Simulation summary

| compound | case | method | remark | shortest O-La bond distance [Å] | longest O-La bond distance [Å] |
|---|---|---|---|---|---|
| bare hexagonal La2O3(0001) | surface O atom (bonded to 4 La; 0.8 Å below the adsorbate-free surface's top heavy atom; one of 2 alike) beside reacted NF3 (split into NO (with O from the slab, on La and O) and 3 × F (on La)), coverage 0.83 per nm² | r2SCAN+rVV10 | other products may be lower | 2.28 | 2.71 |